First-principles data

According to hybrid DFT (HSE06), a neutral Ta vacancy (next to 10 Ir and 2 Ta) in Ta3Ir5 (space group Cmmm) (32-atom cell) has a mean density of states in a window of roughly ±0.4 eV centred on EF of 0.417 states/eV per atom.
According to DFT (r2SCAN), a neutral Ag monovacancy (site 4 of 4) in AgAl (space group I4mm, #107) (calculated in a cell of 24 atoms) has a mean density of states in a window of roughly ±0.4 eV centred on EF of 0.354 states/eV per atom.
At the r2SCAN+rVV10+SOC level, Ag substituting for Pd (4-fold site) in MgLa2Pd3As4 (space group C222) (1 in 9) shows a mean density of states in a window of roughly ±0.4 eV centred on EF of 0.287 states/eV per atom.
According to r2SCAN+D3(BJ), a neutral Mg monovacancy (next to 10 Mg and 2 Zn) in Mg5Zn (space group R32, #155) (calculated in a cell of 48 atoms) (remark: doubtful) has a mean density of states in a window of roughly ±0.4 eV centred on EF of 0.305 states/eV per atom.
At the DFT-PBEsol level, substitutional Cd on the Al site in W2MoAl (space group P42/mmc, #131) (1-in-8 replacement) shows a mean density of states in a window of roughly ±0.4 eV centred on EF of 0.393 states/eV per atom.
According to HSE06+D3(BJ), substitutional Nb on the Ta site (next to 3 S and 3 Se) in Ta2Mo2S5Se3 (space group P3m1, #156) (1-in-6 replacement) has a mean density of states in a window of roughly ±0.4 eV centred on EF of 0.307 states/eV per atom.
At the DFT-PBEsol level, CoPdAs6 (space group C2/m) shows a mean density of states in a window of roughly ±0.4 eV centred on EF of 0.426 states/eV per atom, a G_VRH of 61.55 GPa, a VRH-averaged elastic modulus E of 156.7 GPa, a VRH Poisson's ratio of 0.273, a polycrystalline longitudinal elastic wave velocity vl of 5.331 km/s and an isotropic aggregate VS of 2.981 km/s.
At the DFT (r2SCAN) level, a neutral Au monovacancy in CaAu (space group Cmcm, #63) (calculated in a cell of 24 atoms) shows a mean density of states in a window of roughly ±0.4 eV centred on EF of 0.523 states/eV per atom.
According to r2SCAN+rVV10, substitutional Mn on the Pt site (site 1 of 2) in Pt2Al (space group Pnma, #62) (1-in-16 replacement) has a mean density of states in a window of roughly ±0.4 eV centred on EF of 0.319 states/eV per atom, a spin polarization around the Fermi energy of 0.72 %, a total spin magnetic moment of the cell of 4.485 μ_B and a highest spin magnetic moment among all atomic sites of 4.113 μ_B.
At the HSEsol level, CoCu2Al8 (space group C2/m, #12) shows a mean density of states in a window of roughly ±0.4 eV centred on EF of 0.244 states/eV per atom.
At the optB88-vdW level, a neutral Mg vacancy in BaMg4Ge3 (space group P4/mmm) (32-atom cell) shows a mean density of states in a window of roughly ±0.4 eV centred on EF of 0.233 states/eV per atom.
According to r2SCAN+rVV10, P substituting for N in CrNbCN (space group P4/mmm) (1 in 8) has a mean density of states in a window of roughly ±0.4 eV centred on EF of 0.353 states/eV per atom, a total spin magnetic moment of the cell of 0.000 μ_B and a highest spin magnetic moment among all atomic sites of 2.622 μ_B.
According to DFT (LDA), YSc3Ni4 (space group R-3m, #166) has a mean density of states in a window of roughly ±0.4 eV centred on EF of 0.694 states/eV per atom.
At the r2SCAN+SOC level, a neutral H interstitial in Zr2Cu2Ga3 (space group P21/m, #11) (calculated in a cell of 28 atoms) (remark: doubtful: the average over energy may be far from the value at the Fermi level itself, and can even change the other way) shows a mean density of states in a window of roughly ±0.4 eV centred on EF of 0.292 states/eV per atom.
According to HSE03, Si substituting for C (5-fold site) in Ti2Al2Hf2C5 (space group R-3m) (1 in 15) (remark: doubtful: the cells may differ in a second way, such as a distortion that only some of them made, so their differences needn't come from the stated change) has a mean density of states in a window of roughly ±0.4 eV centred on EF of 0.231 states/eV per atom.
According to DFT (r2SCAN), Fe substituting for Mn in Mn2Co4AlGe (space group R-3m) (1 in 8) has a mean density of states in a window of roughly ±0.4 eV centred on EF of 0.483 states/eV per atom, a spin polarization around the Fermi energy of 35.22 %, a total spin magnetic moment of the cell of 37.44 μ_B and a highest spin magnetic moment among all atomic sites of 3.111 μ_B.
According to hybrid DFT (HSE06), a neutral Ba monovacancy (4-fold site) in Ba5As2 (space group P-1, #2) (calculated in a cell of 28 atoms) has a mean density of states in a window of roughly ±0.4 eV centred on EF of 0.708 states/eV per atom.
At the hybrid DFT (HSE06) level, PtPb3Bi (space group P42/mnm, #136) shows a mean density of states in a window of roughly ±0.4 eV centred on EF of 0.376 states/eV per atom.
According to DFT-PBEsol, MgIn5Se8 (space group I-4m2, #119) has a mean density of states in a window of roughly ±0.4 eV centred on EF of 0.212 states/eV per atom.
At the r2SCAN+rVV10 level, Ni substituting for Pd (4-fold site) in Pd3Te4 (space group I41/amd) (1 in 12) shows a mean density of states in a window of roughly ±0.4 eV centred on EF of 0.546 states/eV per atom.
According to DFT-PBEsol, IrRhNi2 (space group I-4m2) has a mean density of states in a window of roughly ±0.4 eV centred on EF of 1.334 states/eV per atom.
At the optB86b-vdW level, a neutral Ni-on-Zr antisite in ZrNi5As (space group P4/mmm, #123) (calculated in a cell of 28 atoms) shows a mean density of states in a window of roughly ±0.4 eV centred on EF of 0.625 states/eV per atom, a spin polarization around the Fermi energy of -8.26 %, a total spin magnetic moment of the cell of 0.507 μ_B and a highest spin magnetic moment among all atomic sites of 0.338 μ_B.
At the DFT (r2SCAN) level, Sc2BiO (space group P4/nmm, #129) shows a mean density of states in a window of roughly ±0.4 eV centred on EF of 0.443 states/eV per atom.
According to mBEEF, a neutral C monovacancy (site 2 of 2) in Nb2CN (space group P3m1, #156) (calculated in a cell of 32 atoms) has a mean density of states in a window of roughly ±0.4 eV centred on EF of 0.383 states/eV per atom.